DFT results

Q: What does PET-MAD-S 1.6 (machine-learned potential) give for Zr3Hf3CN5 (Cm, #8)?
A: The formation energy from the elements is -1.79 eV/atom.

Task: estimate the PBE+D3(BJ) result for Hg6PAs (P-6m2, #187).
Answer: formation energy from the elements 0.32 eV/atom